Simulation summary

GaN(10-10) (clean surface), B atom (in B2H6; bonded to 3 H, and to N of the surface) of reacted B2H6 (rearranged), coverage 1.01 per nm²; HSE06 ΔSCF on r2SCAN+rVV10 geometries (remark: its lab check passed, but had no case like this; other products may be lower); core-level B 1s binding energy (from the vacuum level of the adsorbate-free surface, calibrated to one measured line): 194.42 eV
bare Mo(110) slab, B atom (in B2H5; bonded to 4 H and B) of the adsorbed product of the step B2H6 → H* + B2H5* (B2H6 dissociates at its B-H bond), coverage 0.89 per nm²; r2SCAN ΔSCF on r2SCAN+rVV10 geometries (remark: its lab check passed, but had no case like this; the product may have lower forms); core-level B 1s binding energy (from the Fermi level, calibrated to one measured line): 188.56 eV
α-quartz SiO2(0001) with 9.7 geminal silanols per nm², B atom (bonded to 3 H, and to O of the surface) of intact adsorbed BH3, coverage 0.70 per nm²; PBEsol ΔSCF on r2SCAN+rVV10 geometries (remark: its lab check passed, but had no case like this); core-level B 1s binding energy (from the vacuum level of the adsorbate-free surface, calibrated to one measured line): 194.83 eV
clean β-Si$_3$N$_4$(0001) surface, B atom (in BF2; bonded to 2 F, and to N of the surface) of reacted BF3 (split into BF2 (on N and Si) and F (on Si)), coverage 0.67 per nm²; PBEsol ΔSCF on r2SCAN+rVV10 geometries (remark: its lab check passed, but had no case like this; the surface is metastable, as it has a lower form; other products may be lower; less sure, as electrons probably drifted into a level that the hole pulls down); core-level B 1s binding energy (from the vacuum level of the adsorbate-free surface, calibrated to one measured line): 200.04 eV
monoclinic HfO$_2$ with a fluorinated (001) face carrying bridging fluorine at an areal density of 7.6 nm⁻², B atom (in B2H6; bonded to 3 H, and to O of the surface) of reacted B2H6 (rearranged), coverage 0.95 per nm²; HSE06 ΔSCF on r2SCAN+rVV10 geometries (remark: its lab check passed, but had no case like this; one of several forms of this termination; the surface is metastable, as it has a lower form; other products may be lower); core-level B 1s binding energy (from the vacuum level of the adsorbate-free surface, calibrated to one measured line): 195.24 eV
bare W(110), B atom (bonded to 3 F, and to 3 W of the surface) of intact adsorbed BF3, coverage 0.88 per nm²; r2SCAN ΔSCF on r2SCAN+rVV10 geometries (remark: its lab check passed, but had no case like this); core-level B 1s binding energy (from the Fermi level, calibrated to one measured line): 192.78 eV